HfRuSi in Ima2, orthorhombic, r²SCAN meta-GGA geometry, axes labelled b, a, c from longest to shortest by HSE → areal ballistic conductance for transport normal to the (111) plane 0.242 ×10¹⁵ S/m²
cubic LaH2, crystal structure from r2SCAN by HSE06 + Boltzmann transport with a constant relaxation time (remark: the same calculation in r2SCAN missed its lab check on Hall coefficients for a constant mean free path) → ordinary Hall coefficient R0 in the weak-field limit at 295 K (negative for electron-like carriers) -0.743 ×10⁻¹⁰ m³/C
MgO, magnesium-site lanthanum (La_Mg), defect charge +1, concentration 1e20 cm⁻³, carrier-phonon scattering not included by r2SCAN + T-matrix and Boltzmann transport (remark: this method missed its lab check on dopants that give free carriers; the defect's scattering is probably a little low) → κL (300 K, boundary MFP 20 nm) 14.8 W m-1 K-1, κL (300 K, boundary MFP 100 nm) 21.5 W m-1 K-1, κL (300 K, boundary MFP 1000 nm) 27.4 W m-1 K-1
monoclinic (P21/c) Hf0.5Zr0.5O2 with Ti on 6.25% of the cation sites, stress-free, one quasi-random Hf15Zr15Ti2O64 cell by HSE → mean static relative permittivity at constant strain 19.6, smallest eigenvalue of the static εr tensor at zero strain change 16.0, middle principal static relative permittivity at fixed strain 20.1, largest principal static relative permittivity ε^S 22.6
WSi2 in I4/mmm, Ag migration by the vacancy mechanism, on W's site, paired with a vacancy of W by r²SCAN → Q_Bader(Ag), lowest-energy state -0.21 e, magnetic moment of the silver atom in the minimum-energy configuration 0.0 μ_B, ground-state relaxation volume 2.7 Å^3, nearest silver-silicon separation in the lowest-energy state 2.65 angstrom, nearest silver-tungsten separation in the lowest-energy state 3.21 angstrom
reaction C2H6* → 2 CH3* on N-terminated ε-TaN(10-11) by rev-vdW-DF2 (remark: not checked against measurements) → reaction energy with each species adsorbed separately -0.71 eV
W in Im-3m, cubic, substrate-free layer, 0.63 nm thick, parallel to the (100) plane, 4-layer slab at 300 K, current in the [011] direction by RPBE on rescaled r2SCAN geometries (remark: not checked against measurements; functionals differ widely on its moments) → ballistic conductance per unit width for a Fermi level shift of -0.2 eV 8.85 G₀/nm, ballistic conductance per unit width for a Fermi level shift of -0.1 eV 8.21 G₀/nm, ballistic conductance per unit width for a Fermi level shift of +0.1 eV 7.55 G₀/nm, ballistic conductance per unit width for a Fermi level shift of +0.2 eV 7.22 G₀/nm
aqueous-phase displacement of H2O from the [YF(H2O)7]²⁺ ion by F⁻ to form [YF2(H2O)6]⁺ by PBE0-D3(BJ)/SMD//B3LYP-D4 with no outer waters (remark: the same calculation in ωB97M-V/SMD missed its lab check; the method's mean absolute error on like measurements is 8.8 log units) → decadic logarithm of the complexation constant at 25 °C 15.5
clean Si(001)-2×1 with its top two layers of Ge, reaction PH3(g) → PH2* + H* (dissociative adsorption) at the two atoms of one dimer (bare Ge and bare Ge), slab model with a 2.36 nm² lateral cell by RPBE//r2SCAN+rVV10 (remark: r2SCAN+rVV10 missed its lab check on barriers) → activation energy from the adsorbed state 0.95 eV, relative energy of the transition state (zero = separated reactants) 0.57 eV, Ea,rev 1.34 eV
elementary step SiH2* → SiH* + H* on the Ni-terminated (100) surface of δ-Ni2Si (axes b < a < c) by rev-vdW-DF2 (remark: this method missed its lab check; the surface itself rearranges) → activation barrier relative to the adsorbed reactant 0.34 eV
reaction Ru(C2H5)Cp(CO)2* → Ru(CH3CH)Cp(CO)2* + H* on Ru(0001) precovered with 3.8 NH per nm², slab area 1.59 × 10⁻¹⁴ cm² per cell by harmonic transition-state theory on optB88-vdW//rev-vdW-DF2 (remark: the same calculation in rev-vdW-DF2 missed its lab check on clean surfaces' barriers; may be too fast, as any rise to the separated fragments isn't counted) → 200 °C forward rate constant, log10(k/s⁻¹) 7.0, 300 °C forward rate constant, log10(k/s⁻¹) 8.2, 400 °C forward rate constant, log10(k/s⁻¹) 9.0, log10 of the reactive uptake coefficient at 300 °C, excluding site blocking by the layer 0.0
the gas-phase protolysis MoH2Cp2 + HCOOH → MoH2(HCOO)Cp + CpH by transition-state theory with Eckart tunneling on ωB97M-V//ωB97X-D3(BJ) (remark: this method missed its lab check on rates; needs a change of spin, so may be far slower) → base-10 logarithm of the high-pressure-limit probability of reaction per collision on the singlet potential energy surface at 100 °C -25.8, base-10 logarithm of the high-pressure-limit probability of reaction per collision on the singlet potential energy surface at 200 °C -21.5, base-10 logarithm of the high-pressure-limit probability of reaction per collision on the singlet potential energy surface at 300 °C -18.6, base-10 logarithm of the high-pressure-limit probability of reaction per collision on the singlet potential energy surface at 400 °C -16.6